Sc2SbS (R-3m) / LAK (remark: doubtful: it includes the strain energy of another functional's geometry) / energy of formation -1.40 eV/atom
Hf2PbC (P63/mmc) / HSE06 (remark: doubtful: it includes the strain energy of another functional's geometry) / energy of formation -0.77 eV/atom
VS (F-43m) / r2SCAN / energy of formation -0.94 eV/atom; vs experimental value: VS (phase not stated): formation enthalpy -45 kcal/mol (298 K)
Zr3FeCu (Fmmm) / r2SCAN / energy of formation 0.00 eV/atom